First-principles data

Crystal, System, Method, Remark, Effective correlation energy U (charge 0) [eV]
interstitial H near the interface of SiO2 on 4H-SiC(11-20), "1.8 Å into the amorphous SiO2 from interface 1, bonded to 1 O at charge +1, bonded to 1 O at charge -1", TASK, "one site in one model; its rebonding leaves an atom further out short of a bond; the defect moves or rebonds away from this site; the H stays a proton, with its electrons on the stack's own atoms; its depth differs with its charge; the same calculation in HSE06 missed its lab check", -0.43